Calculated properties

α-AlF₃(011̄2), five-coordinated site, ligand transfer F* + BCl3 → Cl* + BFCl2, which hands Cl to a top Al atom (originally bonded to 5 F), 1.92 nm² supercell by rev-vdW-DF2//r2SCAN+rVV10 (remark: not checked against measurements) → E(most strongly bound state found) − E(separated reactants) -1.14 eV